MgZnMo2O8 (space group P2) by HSE → ΔE_mix vs. P2/c ZnMoO4 and P2/c MgMoO4 -0.250 meV atom⁻¹